Computed values

KNaGe<sub>2</sub>As<sub>2</sub> in #156
functional: TASK
calculated band gap: 1.43 eV

Ca<sub>2</sub>Pt<sub>2</sub>Cd(010) surface in #71, 5.8 Å film
functional: BEEF-vdW
calculated band gap: 0.00 eV